| Formula | Space group | System | Method | Remark | Result |
|---|---|---|---|---|---|
| diamond cubic Si | Fd-3m | In on Si's site next to interstitial Si, charge 0, spin 1/2, about Cs symmetry, nucleus: Si with 4 Si at 2.36 to 2.37 Å, 4.72 Å from the atom with the most spin | DD-PBE0 on HSE06 geometries | probably depends on the cell's size | net spin on the atom (in its Voronoi cell) 0.023 electrons |
| alpha-quartz SiO2 | P3221 | interstitial Ir, charge +1, spin 1, about C2 symmetry, nucleus: Si with 4 O at 1.59 to 1.67 Å, 2.87 Å from the atom with the most spin, mean of 2 alike | r²SCAN on HSE06 geometries | - | net spin on the atom (in its Voronoi cell) 0.000 electrons |
| 4H-carborundum | - | vacancy-O pair (V_Si–O_C), 4H polytype, charge +1, spin 3/2, on the hexagonal site of C and the quasi-cubic site of Si, about Cs symmetry, nucleus: Si with 4 C at 1.84 to 1.89 Å, 1.84 Å from the atom with the most spin, mean of 3 alike | DD-PBE0 on HSE06 geometries | a state with opposed spins is lower; not HSE06's ground state | net spin on the atom (in its Voronoi cell) 0.010 electrons |
| m-hafnium dioxide | - | missing Hf atom (V_Hf), charge +1, spin 1/2, about C1 symmetry, nucleus: Hf with 7 O at 2.04 to 2.22 Å, 2.22 Å from the atom with the most spin | HSE06 | a lower, rearranged state exists; the state is in doubt | net spin on the atom (in its Voronoi cell) -0.006 electrons; net p spin on the atom (in its PAW sphere) -0.001 electrons; net d spin on the atom (in its PAW sphere) -0.006 electrons |